Task: estimate the r2SCAN result for a freestanding [0001]-oriented nanowire, 1.34 nm in diameter, of hexagonal TaN (tantalum mononitride) (P-6m2) (modeled as a periodic Ta19N19 cell of 38 atoms) (remark: a lower magnetic state may have been missed; magnetic here, unlike the bulk, perhaps spuriously).
Answer: largest atomic moment, m_max 0.58 Bohr magnetons, min. on-site moment μ_min (negative if antiparallel to μ_max) -0.49 Bohr magnetons and net magnetic moment per 38-atom cell (sum of atomic moments) 0.29 Bohr magnetons

Task: estimate the RPBE on rescaled r2SCAN geometries result for a freestanding [001]-oriented nanowire, 0.64 nm in diameter, of tetragonal Ta2Si (ditantalum silicide) (I4/mcm) (modeled as a periodic Ta6Si4 cell of 10 atoms) (remark: functionals differ widely on its moments).
Answer: largest atomic moment, m_max 0.09 Bohr magnetons, min. on-site moment μ_min (negative if antiparallel to μ_max) -0.09 Bohr magnetons and net magnetic moment per 10-atom cell (sum of atomic moments) 0.00 Bohr magnetons

Task: estimate the PBEsol on rescaled r2SCAN geometries result for a free-standing 0.62 nm diameter [111] nanowire of ZrN (Fm-3m) (20 atoms per repeat, as Zr10N10).
Answer: largest atomic moment, m_max 0.33 Bohr magnetons, min. on-site moment μ_min (negative if antiparallel to μ_max) -0.01 Bohr magnetons and net magnetic moment per 20-atom cell (sum of atomic moments) 2.23 Bohr magnetons

Q: What does RPBE on rescaled r2SCAN geometries give for a free-standing 1.91 nm diameter [2-1-10] nanowire of MoP (P-6m2) (64 atoms per repeat, as Mo32P32)?
A: The largest atomic moment, m_max is 0.71 Bohr magnetons, the min. on-site moment μ_min (negative if antiparallel to μ_max) is -0.08 Bohr magnetons and the net magnetic moment per 64-atom cell (sum of atomic moments) is 1.29 Bohr magnetons.